Computed values

At the r²SCAN level, aluminium orthophosphate (No. 6) shows a crystal density of 2.44 g/cm^3, an energy relative to the most stable decomposition products of 75 meV per atom and a cohesive energy per atom of 5.84 eV atom⁻¹. Experimentally, AlPO4 (phase not stated) has a density of 2.57 g/cm³ (single crystal).
According to the learned potential PET-OMATPES, at its own relaxed structure and not DFT's, Ni5Hf2N (No. 5) has a mean atomic volume of the MLFF-optimized structure of 12.11 Å³ per atom, a formation energy from a machine learning potential at its own optimized geometries of -0.675 eV atom⁻¹ and a ML-potential decomposition energy (negative if stable, all structures relaxed with the same potential) of 79 meV per atom.